Formula; Symmetry; System; Theory; Remark; Superconducting temperature with 0.1 electrons per atom in r2SCAN [K]; Superconducting temperature by anisotropic theory with 0.1 electrons per atom in r2SCAN [K]; Electron-phonon coupling λ with 0.1 electrons per atom in r2SCAN; Logarithmic mean energy of the phonons that couple with 0.1 electrons per atom in r2SCAN [meV]; experiment
tin(IV) sulfide; Fd-3m, No. 227; carriers: electrons, per-atom: 0.1; r²SCAN; -; 8.7; 8.5; 0.75; 18.4; -
silver bismuth ditelluride; R-3m, No. 166; carriers: electrons, per-atom: 0.1; r²SCAN; -; 0.2; 0.2; 0.36; 8.6; -
CdGa2SiAs4; I-42m; carriers: electrons, per-atom: 0.1; r²SCAN; -; 6.7; 6.9; 1.06; 7.5; -
chalcopyrite In0.5Al0.5As; -; carriers: electrons, per-atom: 0.1; r²SCAN; the doped crystal may be unstable; 6.1; 6.5; 0.84; 11.1; -
Sr2PdO3; Immm; carriers: electrons, per-atom: 0.1; r²SCAN; -; 0.0; 0.0; 0.15; 36.8; -
Cd1 O4 Sc2; Fd-3m, No. 227; carriers: electrons, per-atom: 0.1; r²SCAN; -; 12.8; 19.1; 0.97; 17.3; -
Cl1 La1 Te1; P4/nmm, No. 129; carriers: electrons, per-atom: 0.1; r²SCAN; -; 0.0; 0.0; 0.23; 10.1; -
C7 Mg1 Si7; P3m1, No. 156; carriers: electrons, per-atom: 0.1; r²SCAN; -; 3.3; 4.3; 0.44; 46.2; -
antimony tritelluride; R-3m, No. 166; carriers: electrons, per-atom: 0.1; r²SCAN; the doped crystal may be unstable; 11.3; 11.7; 1.80; 4.4; Sb2Te3 (monoclinic C2/m): superconducting temperature 2 K (polycrystal, metastable phase quenched from high pressure and temperature)